Simulation summary

compound & space group & system & functional & result \\
\hline
tetragonal SnGeO$_4$ & I$\bar{4}$, No. 82 & - & r2SCAN+rVV10 & B$_0$ 19 GPa \\
tetragonal Mg$_2$PdAg & P4/mmm, No. 123 & - & G₀W₀@r2SCAN & G0W0 electron lifetime at 2 eV 8.8 fs; electron IMFP at 2 eV (G0W0) 10.6 nm; electron IMFP at 5 eV (G0W0) 3.2 nm; G0W0 hole lifetime at 2 eV 10.9 fs; inelastic mean free path (IMFP) of 2 eV holes from G₀W₀ 5.6 nm \\
Ho3TlN (holmium thallium nitride) & Pm-3m & (2 1 0)-oriented surface & r2SCAN & E$_{surf}$ 1.51 J/m2 \\
ZnMnTi2O6 (zinc manganese titanium oxide) & R3 & start: r²SCAN & G₀W₀@r2SCAN & QP gap E$_g$ from r2SCAN-based G0W0 3.28 eV; G0W0/r2SCAN lowest spin-allowed direct bandgap 3.28 eV; exchange splitting of the conduction band minimum from G0W0 on top of r2SCAN 0.00 eV; VBM spin splitting from G0W0 with an r2SCAN starting point 0.00 eV \\
orthorhombic BaAu$_2$P$_4$ & Fddd, No. 70 & - & AMSET without the carriers' screening of phonons (r2SCAN's bands fitted to HSE06's, with spin-orbit coupling) & peak thermoelectric power factor (PF) for holes along the most favorable axis calculated with AMSET at 600 K 47.3 μW/(cm K²); AMSET electrical conductivity at 600 K for a hole concentration of 10¹⁹ cm⁻³ 60 S/cm; hole drift mobility μ computed using AMSET at a carrier density of 10¹⁹ cm⁻³ and 600 K 37 cm2/V·s \\
thortveitite-type In2Ge2O7 & C2/m & - & r2SCAN+rVV10 & B$_0$ 151 GPa \\
trigonal Ni$_2$Zn$_2$Ge & P$\bar{3}$m1, No. 164 & - & r2SCAN & intermediate principal plasma energy normalized to the largest 1; flat-surface solar absorptance 40 %; daylight transmittance at a film thickness of 200 nm 0.00 %; plasmonic quality factor −ε$_1$/ε$_2$ at 555 nm 0.13; R(555 nm) 50 %; ΔR between polarizations at 555 nm 0 points \\
rhombohedral Bi$_2$Te$_2$S & R$\bar{3}$m, No. 166 & - & AMSET without the carriers' screening of phonons (r2SCAN's bands fitted to HSE06's, with spin-orbit coupling) & thermoelectric power from AMSET for 10¹⁹ electrons/cm³ at 600 K -301 uV/K; 1/τ$_{POP}$ (electrons, pure crystal, 600 K) 93.6 per ps; AMSET n-type conductivity at 600 K for n = 10¹⁹ cm⁻³ 100 S/cm \\